{"compound": "pristine (100) face of TiN", "system": "ordered monolayer of the alcohol C10H5F17O (R-OH → RO* + ½ H2, R = 1H,1H,2H,2H-perfluorodecyl), surface density 3.74 molecules per nm², 2 in each cell", "method": "r2SCAN+rVV10 on rev-vdW-DF2 geometries", "remark": "this kind of calculation missed its lab check; such changes were mostly too negative", "change in work function after coating (Δφ) [eV]": 2.11}
{"compound": "bare (101) surface of anatase TiO₂", "system": "ordered monolayer of the phosphonic acid C6H6F9O3P (R-PO(OH)2 → RPO3H* + H*, R = 1H,1H,2H,2H-perfluorohexyl, H* on a surface anion), surface density 2.07 molecules per nm², 2 in each cell", "method": "BEEF-vdW on rev-vdW-DF2 geometries", "remark": "this kind of calculation missed its lab check; such changes were mostly too negative", "work function shift ΔΦ on coating (vacuum-level step, excluding band bending) [eV]": -0.10}
{"compound": "bare rutile SnO2(110)", "system": "ordered monolayer of the carboxylic acid C12H24O3 (R-COOH → RCOO* + H*, R = 11-hydroxyundecyl, H* on a surface anion), 3.11 molecules per nm², 2 per cell", "method": "r2SCAN+rVV10 on rev-vdW-DF2 geometries", "remark": "this kind of calculation missed its lab check; sensitive to the slab's thickness; such changes were mostly too negative", "work function shift ΔΦ on coating (vacuum-level step, excluding band bending) [eV]": -2.57}
{"compound": "clean Al(111) single-crystal surface", "system": "ordered monolayer of the amine C6H7N (R-NH2 → RNH2*, R = phenyl), surface density 3.63 molecules per nm², 1 in each cell", "method": "r2SCAN+rVV10 on rev-vdW-DF2 geometries", "remark": "this kind of calculation missed its lab check; such changes were mostly too negative; a thicker slab binds a little more weakly", "change in work function after coating (Δφ) [eV]": -1.92}
{"compound": "clean Ni(111) single-crystal surface", "system": "ordered monolayer of the amine C8H19N (R-NH2 → RNH2*, R = octyl), surface density 4.81 molecules per nm², 1 in each cell", "method": "r2SCAN+rVV10 on rev-vdW-DF2 geometries", "remark": "this kind of calculation missed its lab check; such changes were mostly too negative", "change in work function after coating (Δφ) [eV]": -3.02}
{"compound": "bare Au(111)", "system": "ordered monolayer of the phosphonic acid C7H9O3P (R-PO(OH)2 → RPO3H* + ½ H2, R = benzyl), 3.43 molecules per nm², 1 per cell", "method": "BEEF-vdW on rev-vdW-DF2 geometries", "remark": "this kind of calculation missed its lab check; such changes were mostly too negative; without the herringbone reconstruction", "change in work function after coating (Δφ) [eV]": -0.58}
{"compound": "bare tetragonal SrTiO3(001), TiO2-ended", "system": "ordered monolayer of the sulfonic acid C12H26O3S (R-SO3H → RSO3* + H*, R = dodecyl, H* on a surface anion), surface density 2.2 molecules per nm², 2 in each cell", "method": "rev-vdW-DF2", "remark": "this kind of calculation missed its lab check; such changes were mostly too negative", "work function shift ΔΦ on coating (vacuum-level step, excluding band bending) [eV]": 0.49}
{"compound": "pristine (100) face of ZrN", "system": "ordered monolayer of the thiol C12H26S (R-SH → RS* + ½ H2, R = dodecyl), surface density 3.82 molecules per nm², 2 in each cell", "method": "r2SCAN+rVV10 on rev-vdW-DF2 geometries", "remark": "this kind of calculation missed its lab check; such changes were mostly too negative", "change in work function after coating (Δφ) [eV]": 1.10}